First-principles data

r²SCAN shifted to the HSE06 gap predicts that AlBaO6Ru in No. 149 has a refractive index at 589 nm (across c) of 2.68 and a refractive index at 589 nm (along c) of 2.77. r²SCAN+U shifted to the HSE06 gap predicts that MgNiO6Pu in No. 15 has a refractive index at 589 nm (at 13° from c) of 2.37, a refractive index at 589 nm (at 15° from a) of 2.71 and a refractive index at 589 nm (along b) of 2.87. r²SCAN shifted to the HSE06 gap gives CrGeO6Pd in No. 102 a refractive index at 589 nm (across c) of 3.17 and a refractive index at 589 nm (along c) of 3.62. r²SCAN+rVV10 shifted to the HSE06 gap gives C6H9ClN2 in P-1 a refractive index at 589 nm (at 37° from c) of 1.59, a refractive index at 589 nm (at 35° from a) of 1.75 and a refractive index at 589 nm (at 30° from b) of 1.83. r²SCAN+rVV10 shifted to the HSE06 gap gives NpSe4Tl2Y in No. 10 a refractive index at 589 nm (along b) of 2.67, a refractive index at 589 nm (perpendicular to the ab plane) of 2.91 and a refractive index at 589 nm (along a) of 3.10. r²SCAN+rVV10 shifted to the HSE06 gap predicts that Cl6CsHoPb in No. 149 has a refractive index at 589 nm (across c) of 1.77 and a refractive index at 589 nm (along c) of 1.73. r²SCAN+U shifted to the HSE06 gap gives ClH3Ni2O3 in No. 166 a refractive index at 589 nm (across c) of 1.77 and a refractive index at 589 nm (along c) of 1.79. r²SCAN+U shifted to the HSE06 gap predicts that Mn2O6Te in No. 57 has a refractive index at 589 nm (along a) of 3.27, a refractive index at 589 nm (along b) of 3.31 and a refractive index at 589 nm (along c) of 3.08. r²SCAN shifted to the HSE06 gap predicts that AgC2O6Pd in No. 2 has a refractive index at 589 nm (at 9° from c) of 3.21, a refractive index at 589 nm (at 44° from b) of 3.65 and a refractive index at 589 nm (at 17° from a) of 3.99. r²SCAN shifted to the HSE06 gap predicts that O5Sc2Zn2 in No. 160 has a refractive index at 589 nm (across c) of 1.99 and a refractive index at 589 nm (along c) of 1.95. r²SCAN shifted to the HSE06 gap predicts that jeppeite (potassium hexatitanate) has a refractive index at 589 nm (at 3° from a) of 2.13, a refractive index at 589 nm (along b) of 2.14 and a refractive index at 589 nm (nearly perpendicular to the ab plane) of 2.25. r²SCAN+rVV10 shifted to the HSE06 gap predicts that F5O2Sb3 in No. 13 has a refractive index at 589 nm (along b) of 1.83, a refractive index at 589 nm (at 23° from c) of 1.83 and a refractive index at 589 nm (at 40° from a) of 1.90. r²SCAN+rVV10 shifted to the HSE06 gap gives C15H11AgCl3N5O3 in No. 2 a refractive index at 589 nm (at 30° from a) of 1.66, a refractive index at 589 nm (at 48° from c) of 2.00 and a refractive index at 589 nm (at 43° from b) of 2.04. r²SCAN+rVV10 shifted to the HSE06 gap gives C18H16 in No. 14 a refractive index at 589 nm (nearly perpendicular to the ab plane) of 1.79, a refractive index at 589 nm (along b) of 1.80 and a refractive index at 589 nm (at 4° from a) of 1.95. r²SCAN+rVV10 shifted to the HSE06 gap gives C13H11BrO2S in No. 2 a refractive index at 589 nm (at 19° from b) of 1.81, a refractive index at 589 nm (at 36° from c) of 1.88 and a refractive index at 589 nm (at 19° from a) of 1.96. In experiments on Co2SiO4 (Imma), the refractive index is 1.95 (beta (modified spinel), at 589 nm, greatest principal value) and the refractive index is 1.91 (beta (modified spinel), at 589 nm, least principal value). r²SCAN+U shifted to the HSE06 gap predicts that Co2SiO4 (cobalt orthosilicate) in No. 74 has a refractive index at 589 nm (along a) of 1.93, a refractive index at 589 nm (along b) of 1.92 and a refractive index at 589 nm (along c) of 1.90.